At the r²SCAN+rVV10 level, a free-standing HfO₂ slab (parent phase: polar orthorhombic Pca21, orientation: (001), cation layers: 6) (polar axis along c, under +1.5% biaxial strain, 1 OH⁻ adsorbed on the positive surface and 1 H⁺ on the negative surface per 27 Å² cell) (remark: not checked against measurements) shows an in-plane stress along the cell's 5.09 Å edge (of the equally strained bulk crystal, positive if tensile) of 7.26 GPa, an in-plane stress perpendicular to the cell's 5.09 Å edge (of the equally strained bulk crystal, positive if tensile) of 7.00 GPa, an in-plane shear stress magnitude along the cell's 5.09 Å edge (of the equally strained bulk crystal) of 0.02 GPa, a surface stress along the cell's 5.09 Å edge (positive if tensile) of 1.43 N/m, a surface stress perpendicular to the cell's 5.09 Å edge (positive if tensile) of -0.52 N/m and a magnitude of the shear surface stress along the cell's 5.09 Å edge of 2.62 N/m.